DFT-r2SCAN run on Ga₇RhSr₂ in P-4m2, tetragonal finished: d_NN(Ga–Ga) = 2.55 Å, shortest Rh–Ga distance = 2.55 Å, shortest Sr–Ga distance = 3.31 Å